Computed values

Compound  System  Method  Remark  Energy of the crystal that it was cut from relative to the bulk monoclinic (P21/c) phase [meV per cation]
a free-standing (111) film of 5 cation layers cut from polar orthorhombic (Pca21) Hf0.5Zr0.5O2  polar axis c, Hf and Zr in alternate planes, with 1 HCl taken up on each face per 45 Å² cell  one-shot HSE06 on r²SCAN+rVV10 orbitals and geometries  not checked against measurements  66.1
unsupported 2-cation-layer HfO2 (100) slab cleaved from the centrosymmetric orthorhombic Pbcn phase  indices in the a, b, c = 4.9, 5.7, 5.2 Å setting, adsorbate-free  one-shot HSE06 on r²SCAN+rVV10 orbitals and geometries  not checked against measurements  65.4
freestanding (110)-oriented tetragonal ZrO2 (P42/nmc) thin film with a thickness of 6 cation layers  planes indexed in a 3.6 Å × 3.6 Å × 5.2 Å cell, 3 O → 2 N exchanges at a coverage of 1 per 26 Å² cell on each face  r²SCAN on r²SCAN+rVV10 geometries  not checked against measurements  79.8